compound & space group & case & functional & result \\
\hline
orthorhombic Bi$_{4}$HfZr$_{3}$ & Pmmn & Mg$_{\mathrm{Bi}}$ (site 1 of 3), 1/16 substitution & DFT (r2SCAN) & a 5.567 Å; unit-cell edge length b 11.11 Å; c-axis lattice parameter 6.636 Å; average bond length at the dopant site (10 nearest neighbors) 3.268 Å; change in cell volume per atom -0.787 % \\
V3W & Fm-3m & - & DFT (r2SCAN) & a 6.058 Å; theoretical density 10.06 g/cc; mean nearest-neighbour (NN) spacing 2.623 Å; shortest interatomic distance 2.623 Å \\
orthorhombic AuPt$_{8}$ & Immm & - & DFT (r2SCAN) & a 2.791 Å; unit-cell edge length b 8.438 Å; c-axis lattice parameter 11.88 Å; theoretical density 20.86 g/cc; mean nearest-neighbour (NN) spacing 2.782 Å; mean separation ⟨d⟩ between platinum and its 12 closest neighbors 2.800 Å \\
triclinic Li$_{6}$Nb$_{2}$O$_{7}$ & P$\bar{1}$ & P$_{\mathrm{O}}$ (site 3 of 4), 14.3% P substitution & DFT (r2SCAN) & a 5.489 Å; unit-cell edge length b 5.390 Å; c-axis lattice parameter 6.306 Å; average bond length at the dopant site (6 nearest neighbors) 2.454 Å; change in cell volume per atom 10.22 % \\